{"compound": "TaNb2Si2(101)", "space_group": "P4/mbm, no. 127", "system": "12.3-Å-thick slab", "method": "PBEsol", "calculated bandgap energy [eV]": 0.0}
{"compound": "HfNiGe2(100)", "space_group": "P4/nmm, no. 129", "system": "9.5-Å-thick slab", "method": "HSE06", "calculated bandgap energy [eV]": 0.0}
{"compound": "Sn2ZnO3", "space_group": "Pmn21, no. 31", "method": "HSE06+D3(BJ)", "calculated bandgap energy [eV]": 1.7}
{"compound": "Ti2As", "system": "film, in (001) orientation,, about 14 Å thick, with niobium in place of the outermost titanium", "method": "LDA", "calculated bandgap energy [eV]": 0.0}